Formula, Space group, Case, Theory, Computed band gap [eV]
rhombohedral magnesium diiodide (MgI2), R-3m, -1.5% (0001) biaxial strain, HSEsol, 4.05
trigonal WMoSi2C4, P3m1, "40% unlike-species pairs, P3m1 ordering", WC, 0.00